Calculations on CsLiInBi [R3m] with GGA-PBEsol yield a bulk modulus of 17 GPa. With GGA-PBEsol, we obtain for BaZrS3 [I4/mcm] a bulk modulus of 76 GPa. Calculations on Mn₅Pt [Cmmm] with r²SCAN yield a bulk modulus of 96 GPa. Calculations on Y2Al3 [Cmcm] with PET-OMat-S (machine-learned potential) yield a bulk modulus of 58 GPa.